Calculated properties

Q: What does HSE06 ΔSCF on r2SCAN+rVV10 geometries give for a C atom (in a molecule with no bond to the surface; bonded to H, 2 C and Hf; one of 8 alike) of intact adsorbed Hf(MeCp)2Me(OMe) on a-SiO<sub>2</sub> with OH coverage of 4.1 nm⁻² (areal coverage of 0.69 per square nanometer) (remark: not checked against measurements; one small patch, and a learned potential made the glass; the surface is metastable, as it has a lower form)?
A: The core-level C 1s binding-energy shift (relative to C bonded to H, 2 C and Hf in gaseous Hf(MeCp)2Me(OMe), a mean over 8 such atoms) is 0.20 eV.

Q: What does detailed balance with unit sticking on rev-vdW-DF2 give for CH3CH(CH3)CH3 adsorbed on Al-terminated NiAl(100) (remark: this method missed its lab check on binding energies)?
A: The log10 of the desorption rate constant in s⁻¹ at 200 °C is 11.4, the log10 of the desorption rate constant in s⁻¹ at 300 °C is 12.0 and the log10 of the desorption rate constant in s⁻¹ at 400 °C is 12.4.

Task: estimate the PBEsol on HSE06 geometries result for Ir<sub>Ga</sub> in GaN (charge 0, spin 1, about Cs symmetry, nucleus: Ga with 4 N at 1.91 to 1.95 Å, 3.25 Å from the atom with the most spin, mean of 2 alike).
Answer: ⁶⁹Ga quadrupolar coupling constant C<sub>Q</sub> -4.62 MHz and N↑ − N↓ in the atom's Voronoi cell 0.019 electrons

Task: estimate the RPBE on rescaled r2SCAN geometries result for the complex of substitutional Cu_Ir with off-centre O_Ir in Ir [Fm-3m] (108-site cell, d<sub>pair</sub> = 4.85 Å, site-to-site distance 4.72 Å, no host neighbors in common, CN(O–Ir) = 3) (remark: the same calculation in r2SCAN missed its lab check on indium's pairs in Cu and Ag; may include binding to the vacancy beside O).
Answer: E<sub>b</sub> (positive if bound) 0.033 eV

Q: What does hybrid DFT (HSE06) give for the (Ga<sub>Mg</sub>–Va<sub>O</sub>) defect complex in MgO (most stable configuration of each charge state) (remark: not checked against measurements)?
A: The donor level (+/0) above E<sub>v</sub> is 5.53 eV, the pressure coefficient of the (+1/0) transition level relative to the valence band maximum is 37 meV/GPa and the pressure coefficient of the (+1/0) transition level relative to the conduction band, as depth below the CBM is 28 meV/GPa.

Q: What does optB86b-vdW on r2SCAN geometries give for Mn migration by the vacancy mechanism in ZrC [Fm-3m] (on Zr's site, paired with a vacancy of Zr)?
A: The transition-state manganese magnetic moment is 1.61 μB.

Q: What does ωB97M-V/SMD//B3LYP-D4 give for the aqueous cleavage of the Ti-N bond of TiF3-NHTi(OH)3 (a cluster model of the oxidised surface of a nitride of Ti) by water (3 further explicit waters, in pure water, hydrolysis) (remark: this method missed its lab check; includes the metal's uptake of water; the metal may hold too few waters; forms with a further bridge, which can be much lower, were left out)?
A: The relative electronic energy of the pre-reactive complex (separated reactants set to zero) is -163.4 kJ/mol, the electronic activation energy ΔE‡ for breaking the Ti–N bond, referenced to infinitely separated reactants is -121.3 kJ/mol and the electronic energy change from the isolated reactants to the product complex is -212.5 kJ/mol.

Task: estimate the DD-RSH-CAM result for Ge on Te's site in rhombohedral Bi2Te3 [R-3m] (on the 6c site with 3 Bi + 2 Te neighbours at a mean 3.36 Å) (remark: a further charge may be stable; a charge may not be stable; this method missed its lab check).
Answer: highest stable charge state 4 e

Task: estimate the optB88-vdW//rev-vdW-DF2 result for CH<sub>3</sub>CH<sub>2</sub>OH* → CH<sub>3</sub>CHOH* + H* on Ru(0001) with 0.6 p-cymene molecules per nm² preadsorbed (1.59 nm² cell, cymene: p-cymene) (remark: the same calculation in rev-vdW-DF2 missed its lab check on clean surfaces' barriers; any barrier to entering the layer is left out).
Answer: transition-state energy referenced to the vapor-phase reactant -0.05 eV

Q: What does r2SCAN+rVV10 give for HfO<sub>2</sub>:La (Pca2₁, La on 12.5% of cation sites, 3.12% of O sites vacant for charge balance), dopants filling adjacent (010) cation planes in turn (Hf<sub>28</sub>La<sub>4</sub>O<sub>62</sub> periodic cell, no epitaxial constraint, relaxed lattice)?
A: The Z*(La), mean is 4.25 e, the Z*(Hf), mean is 5.15 e and the Z*(O), mean is -2.60 e.

Q: What does hybrid DFT (HSE06) give for the (O<sub>N</sub>–S<sub>N</sub>) defect complex in c-BN (charge +1, spin 1/2, about Cs symmetry, nucleus: B with 3 N at 1.53 to 1.54 Å and 1 S at 1.79 Å, 2.95 Å from the atom with the most spin, mean of 2 alike) (remark: this charge is never the stable one)?
A: The ¹¹B quadrupolar coupling constant C<sub>Q</sub> is 0.90 MHz, the asymmetry of the EFG tensor is 0.11, the N↑ − N↓ in the atom's Voronoi cell is 0.019 electrons, the s-orbital spin population in the atom's PAW sphere is 0.002 electrons and the local p-channel spin population (PAW-sphere projection) is 0.010 electrons.

Q: What does RPBE//rev-vdW-DF2 give for the reaction CO* → C* + O* on Si-terminated NbSi2(10-12) precovered with 11.7 O per nm² (surface cell area 1.53 nm²) (remark: the layer has a lower arrangement that the search missed; the surface itself rearranges; may include a further rebuilding of the surface; any barrier to entering the layer is left out)?
A: The transition-state energy referenced to the vapor-phase reactant is -0.18 eV.

Q: What does DFT (r2SCAN) give for a Ga atom (bonded to 5 O at 1.84 to 2.30 Å) in amorphous Ga-Zn-O with Ga:Zn = 2:1 (melt-quench model no. 8, without defects) (remark: such values missed their lab check; a learned potential made the glass)?
A: The C_Q (e²qQ/h) of ⁷¹Ga is -14.6 MHz and the asymmetry η<sub>Q</sub> of the quadrupole coupling tensor is 0.69.

Q: What does r2SCAN+rVV10 give for octafluorocyclobutane adsorbed on fluorinated rutile SnO2(110), with 4.7 terminal F and 4.7 bridging F per nm² (coverage 0.78 per nm², intact)?
A: The smallest interatomic distance between non-bonded adsorbate F and surface F atoms is 2.75 Å.

Task: estimate the DFT (r2SCAN) result for the (B<sub>Be</sub>–B<sub>Be</sub>) defect complex in wurtzite BeO (charge -1, C1 symmetry, local vibrational mode: the only one, shared by the defect's B and B).
Answer: fraction of the mode's kinetic energy on the defect B atom that is farther from its nearest O 0.47, proportion of the vibrational mode's kinetic energy carried by the defect B with the smaller separation from its closest O 0.42, fraction of the mode's kinetic energy on an O atom 1.52 Å from the defect's B (larger fraction of 2 such atoms) 0.03, kinetic energy distribution (KED) fraction for the more weakly contributing of 2 O atoms located 1.52 Å from the defect B 0.03 and angle between the c axis and the displacement of the defect B atom farther from its nearest O 76 deg

Task: estimate the r2SCAN ΔSCF result for the (Sn<sub>Ga</sub>–H<sub>i</sub>) defect complex in GaAs (charge 0, atom: Sn with 1 H at 1.83 Å and 4 As at 2.59 to 2.83 Å, part of the defect) (remark: such values missed their lab check, which had only other elements; one k-point can split like atoms by about 0.3 eV).
Answer: Sn 3d binding energy minus that of tin substituting for gallium in charge state +1 -0.74 eV, initial-state contribution to the Sn 3d core-level shift relative to substitutional Sn on the Ga site in charge state +1 -0.78 eV and Sn 3d XPS shift due to final-state effects (referenced to tin substituting for gallium in the +1 charge state) 0.04 eV